{"formula": "hydroxyl-covered monoclinic HfO2(001) with a bridging OH density of 7.6 × 10¹⁴ cm⁻²", "case": "surface Hf atom (bonded to 6 O, and to O of the adsorbate; 1.1 Å below the adsorbate-free surface's top heavy atom) beside intact adsorbed acetylacetone (enol), adsorbed at a surface density of 0.95 × 10¹⁴ per cm²", "xc": "HSE06 ΔSCF on r2SCAN+rVV10 geometries", "remark": "its lab check passed, but had no case like this; at best metastable, as a reacted form is lower; less sure for a transition metal in a compound", "ΔBE(Hf 4f7/2) vs. the substrate peak [eV]": 0.04}